| crystal | system | functional | remark | binding energy Eb of the carbon 1s level with respect to the Fermi energy after calibration to one experimental line [eV] |
|---|---|---|---|---|
| Ir(111)-(2×2)-O (θ = 1/4, fcc sites) | C atom (bonded to O and Ir of the surface) of reacted CF (split into CO (with O from the slab, on Ir) and F (on Ir)), 0.98 nm⁻² coverage | PBEsol ΔSCF on r2SCAN+rVV10 geometries | its lab check passed, but had no case like this; other products may be lower | 286.04 |